First-principles data

tin monosulfide (Pnma) was studied in hybrid DFT (HSE06), where its calculated band gap equals 0.94 eV. In the lab, it shows a band gap of 1.07 eV.

CuLuSe2 (P3m1) was studied in HSEsol, where its calculated band gap equals 1.57 eV.

NiGa2Se4 (I-4) was studied in PBEsol+DMFT, where its calculated band gap equals 0.00 eV.

Within GW (G0W0@r2SCAN), HfAuGa (F-43m) is found to have a calculated band gap of 0.84 eV.

Cd3HgSe2STe (Cm) was studied in hybrid DFT (HSE06), where its calculated band gap equals 0.84 eV.

MgZnTe2 (R3m) (+1.5% biaxial strain in the (0001) plane) was studied in hybrid DFT (HSE06), where its calculated band gap equals 2.10 eV.

MnSn (P213) was studied in MS1, where its calculated band gap equals 0.00 eV.

Within hybrid DFT (HSE06), BaYSe2F (P4/mmm) (-3% biaxial (001) strain at constant perpendicular cell length) is found to have a calculated band gap of 2.27 eV.

In3GaAlSb5 (R3m) was studied in DFT-PBEsol, where its calculated band gap equals 0.00 eV.

Within PBEsol+DMFT, LiLuNiSn (F-43m) is found to have a calculated band gap of 0.35 eV.

Within DFT-PBEsol, CsK3NaH5 (Cm) is found to have a calculated band gap of 2.58 eV.

Within hybrid DFT (HSE06), CaCuTeF (P4/nmm) (biaxial ε∥ = -1.5%, (001) plane) is found to have a calculated band gap of 2.69 eV.